1. WZrSi (P-62m, No. 189): DFT-PBEsol formation energy -0.58 eV/atom
2. amorphous Al0.5B0.5O0.91N0.39 on GaN: r2SCAN with hybrid band edges (remark: a learned potential made the glass; this method failed a lab check: barrier for electrons) conduction band discontinuity (insulator relative to the semiconductor) 3.33 eV